DFT results

Calculations on Sc4Mg in I4/m with r²SCAN yield a worst-axis ρ_0λ of 23.3 ×10⁻¹⁶ Ω m² and a transport spin polarisation of -25 %.
Calculations on CoSc2IrO8 in Cmmm with r2SCAN+U yield a magnetic moment per atom of 0.2 Bohr magnetons per atom.
With r²SCAN, we obtain for Y6Mg23Sn in Fm-3m an enthalpy of formation of -0.1 eV per atom.
Calculations on Fe3Al in P2/m with r²SCAN yield a mean net atomic charge of Fe from Bader analysis of -0.33 e and a mean net atomic charge of Al from Bader analysis of 0.98 e.
With r²SCAN, we obtain for Hf2MnCo2Al5 in P4/mbm an avg. Bader vol. (Hf) of 14.8 Å3, an avg. Bader vol. (Mn) of 16.1 Å3, an avg. Bader vol. (Co) of 23.3 Å3 and an avg. Bader vol. (Al) of 11.9 Å3.
Calculations on Ba2Pt6GeAs in R-3m with r²SCAN yield a volume of 22 Å³ per atom.
With r²SCAN, we obtain for Sr2Ni12Ge7 in P-6 an avg. Bader vol. (Sr) of 16.2 Å3, an avg. Bader vol. (Ni) of 12.7 Å3 and an avg. Bader vol. (Ge) of 15.6 Å3.
With r²SCAN, we obtain for NaEuGa4 in P-6m2 a magnetic moment per atom of 0.0 Bohr magnetons per atom.
Calculations on KAg2RhCl8 in P-1 with r2SCAN+rVV10 yield a volume of 23 Å³ per atom.
Calculations on SmAgPb in P6_3mc with r²SCAN yield an interband ε_2 at 0.5 eV of 3.8, an interband ε_2 at 0.75 eV of 13, an interband ε_2 at 1 eV of 22, an interband ε_2 at 1.25 eV of 19, an interband ε_2 at 1.5 eV of 19 and an interband ε_2 at 2 eV of 28.
Calculations on LiTlSeO4 in P6_3 with r²SCAN yield a mean net atomic charge of Li from Bader analysis of 0.91 e, a mean net atomic charge of Tl from Bader analysis of 0.84 e, a mean net atomic charge of Se from Bader analysis of 2.99 e and a mean net atomic charge of O from Bader analysis of -1.19 e.
With r2SCAN+U, we obtain for olivine CoPO4 an elastic tensor component C11 of 187 GPa, an elastic tensor component C12 of 0.4 GPa, an elastic tensor component C13 of 74.0 GPa, an elastic tensor component C22 of 114 GPa, an elastic tensor component C23 of 4.8 GPa and an elastic tensor component C33 of 151 GPa.
With r²SCAN, we obtain for MnRh2Ir8 in C2/m an enthalpy of formation of -0.1 eV per atom.
With r2SCAN+rVV10, we obtain for Ag6I5Cl in P3m1 an avg. Bader vol. (Ag) of 21.6 Å3, an avg. Bader vol. (I) of 41.3 Å3 and an avg. Bader vol. (Cl) of 28.8 Å3.
With r²SCAN, we obtain for Sc4CoIr2Zn in R-3m an avg. Bader vol. (Sc) of 10.3 Å3, an avg. Bader vol. (Co) of 18.0 Å3, an avg. Bader vol. (Ir) of 28.4 Å3 and an avg. Bader vol. (Zn) of 18.0 Å3.
With r2SCAN with spin–orbit coupling, we obtain for Na2CaCdF6 in P21/c an energy separation of the spin-split valence bands of 0.00 meV, a VB spin-splitting coefficient α of 0.00 eV Å, a conduction-band spin splitting of 0.00 meV and a conduction-band spin-splitting coefficient α of 0.00 eV Å.